Computed values

| compound | system | functional | remark | result |
|---|---|---|---|---|
| Ni(CH$_{2}$CHCH)* on Al-terminated Ni$_{2}$Al$_{3}$(10$\bar{1}$1) | - | optB88-vdW//rev-vdW-DF2 | the same calculation in rev-vdW-DF2 missed its lab check | formation energy w.r.t. Ni(s) + CH$_{4}$(g) + H$_{2}$(g) 1.81 eV |
| dissociation of adsorbed MoOCl$_{4}$ into adsorbed MoCl$_{4}$ and O on the Mo-covered, Si-terminated Mo$_{3}$Si(110) surface (17.7 Mo nm⁻²) | surface cell area 1.35 nm² | harmonic transition-state theory on r2SCAN+rVV10//rev-vdW-DF2 | the same calculation in rev-vdW-DF2 missed its lab check on clean surfaces' barriers; an adsorbed state may be short-lived; it may split as it lands; the saddle has no imaginary mode on a rigid slab; may be too fast, as any rise to the separated fragments isn't counted; a reactant or product has no intact minimum | log10 of the forward rate constant in s⁻¹ at 200 °C 10.2; log10 of the forward rate constant in s⁻¹ at 300 °C 10.6; log10 of the forward rate constant in s⁻¹ at 400 °C 10.9 |